Calculated properties

Ge2B2O7 (C2) / AFQMC on cohesion (with the RPA's size correction) / AFQMC cohesive energy 5.73 eV per atom / fraction of the cohesive energy due to electron correlation 33 %